Simulation summary

## Mg₂Mn₃O₈ (magnesium manganese oxide) (space group C2/m), at 600 K
r²SCAN+U results
third- to second-order force ratio F_3/F_2 in percent at classical thermal displacements: 19
percent 4-phonon contribution to τ⁻¹ of heat-carrying phonons: 10
coherence contribution to lattice thermal conductivity in percent: 8

## SrCaO2 (space group I41/amd), at 300 K
DFT (r2SCAN) results
median free path of the heat carriers: 86 nm
median phonon group velocity (heat-carrying modes): 3.7 km/s
median relaxation time τ of the heat carriers: 15 ps